When MnAl3 [P42/mnm] (+1.6% biaxial strain in the (001) plane, other dimensions held) is calculated with GGA-PBEsol, the DOS within ~0.4 eV of EF is 0.383 states/eV per atom, the spin polarization P close to the Fermi level is 19.58 %, the largest local spin magnetic moment μ_spin is 0.993 Bohr magnetons, the energy relative to the unstrained structure is 6.147 meV per atom and the mean in-plane stress σ∥ (positive = tensile) is 3.907 GPa. When MgNb2Pt9 [P4/mmm, tetragonal] is calculated with HSE, the DOS within ~0.4 eV of EF is 0.282 states/eV per atom. We ran GGA-PBEsol on Sc3Ge4 [Cmcm, orthorhombic] and found that its DOS within ~0.4 eV of EF is 0.364 states/eV per atom. We ran HISS on Ga9In3N2 [P-3m1] and found that its DOS within ~0.4 eV of EF is 0.310 states/eV per atom. When Mg4Cd2STe5 [P3m1, trigonal] is calculated with HSE03+SOC, the DOS within ~0.4 eV of EF is 0.066 states/eV per atom. We ran WC on Ir8Ni3 [C2/m, monoclinic] (pressurized to 7.5 GPa) and found that its DOS within ~0.4 eV of EF is 1.161 states/eV per atom. We ran GGA-PBEsol on NpSi2 [C2/c, monoclinic] (under biaxial strain of +3% in the (001) plane) and found that its DOS within ~0.4 eV of EF is 1.923 states/eV per atom and its mean in-plane stress σ∥ (positive = tensile) is 5.265 GPa. When CaTi2O4 [Cmcm] is calculated with SCAN+rVV10, the DOS within ~0.4 eV of EF is 0.419 states/eV per atom. When In6N3P2As [Pmm2, orthorhombic] is calculated with PBEsol+D3(BJ), the DOS within ~0.4 eV of EF is 0.207 states/eV per atom. We ran r²SCAN on Ag12In3Sn [Im-3m, cubic] and found that its DOS within ~0.4 eV of EF is 0.305 states/eV per atom. When YScAl4 [Pmma, orthorhombic] is calculated with r²SCAN, the DOS within ~0.4 eV of EF is 0.510 states/eV per atom. We ran MS-PBEl on ZrNbTi2V2Ru2 [P-4m2, tetragonal] and found that its DOS within ~0.4 eV of EF is 0.816 states/eV per atom and its largest local spin magnetic moment μ_spin is 1.827 Bohr magnetons. We ran r²SCAN-L on In6N3PAs2 [P3m1, trigonal] (P3m1 configuration, 17% heteroatomic pairs) and found that its DOS within ~0.4 eV of EF is 0.111 states/eV per atom. When NbP6O12 [R-3] (+2.4% biaxial strain in the (0001) plane) is calculated with rVV10, the DOS within ~0.4 eV of EF is 0.294 states/eV per atom. We ran GGA-PBEsol on Ca2Ag2Ni7Au [Pm, monoclinic] and found that its DOS within ~0.4 eV of EF is 1.046 states/eV per atom. We ran DFT-LDA on SnSe2 [Pbca, orthorhombic] and found that its DOS within ~0.4 eV of EF is 0.328 states/eV per atom.